DFT results

With SevenNet-l3i5 (machine-learned potential), we obtain for rutile platinum dioxide an E_f of -0.43 eV/atom. In the lab, PtO2 (phase not stated) shows a formation enthalpy of -134 kJ/mol (298 K).
Calculations on NaAg2 [Fd-3m] with vdW-DF-cx yield an E_f of -0.04 eV/atom.
With PET-MAD-S 1.6 (machine-learned potential), we obtain for InLaRh [P-62m] an E_f of -0.82 eV/atom.
With rSCAN, we obtain for ordered In0.4Al0.6As0.2Sb0.8 [Imm2] (remark: doubtful: it includes the strain energy of another functional's geometry) an E_f of -0.28 eV/atom.
With GGA-PBE, we obtain for Lu2MnIn8 [P4/mmm] an E_f of -0.20 eV/atom.
Calculations on N2NaTa [R-3m] with r²SCAN yield an E_f of -0.87 eV/atom.
Calculations on MgSnO2 [Pmm2] (Pmm2 order with 75% unlike pairs) with r2SCAN+D3(BJ) yield an E_f of -1.92 eV/atom.
Calculations on AgCuNi2O4 [P6_3/mmc] with PBE+U yield an E_f of -0.91 eV/atom.
With GGA-PBEsol, we obtain for O9Pb3SnTi2 [Pm] an E_f of -2.06 eV/atom.
Calculations on PtSbS3 [C2/m] with GGA-PBEsol (remark: doubtful: it includes the strain energy of another functional's geometry) yield an E_f of -0.22 eV/atom.
Calculations on ordered Si0.5Sn0.5 [Amm2] with r2SCAN+rVV10 (remark: doubtful: it includes the strain energy of another functional's geometry) yield an E_f of 0.41 eV/atom.
Calculations on AsPTe2Th2 [P-4m2] with PBEsol+SOC (remark: doubtful: it includes the strain energy of another functional's geometry) yield an E_f of -1.16 eV/atom.
Calculations on AgIn4 [C2/m] with PET-OMat-S (machine-learned potential) yield an E_f of 0.02 eV/atom.
Calculations on NbWSe4 [P-6m2] with rev-vdW-DF2 yield an E_f of -0.73 eV/atom.
Calculations on Br6GeK2 [P4/mnc] with PBE+D3(BJ) yield an E_f of -1.32 eV/atom.
With PET-MAD-S 1.6+D3(BJ) (machine-learned potential), we obtain for ordered In0.4Ga0.6N [C2] an E_f of -0.47 eV/atom.